DFT results

* MgZnO2 in Pmc21, Pd on Zn's site, an ordered alloy: DD-RSH-CAM maximum stable charge state 2 e, lowest value of q among the stable charge states -1 e
* ordered Mg0.125Zn0.875Se in F-43m, Re replacing Zn, atomically ordered alloy, substitution at the 4b Wyckoff site, 4 neighbouring Se atoms, average site–Se distance 2.47 Å: r²SCAN with HSE06 band edges (remark: a charge may not be stable) maximum stable charge state 3 e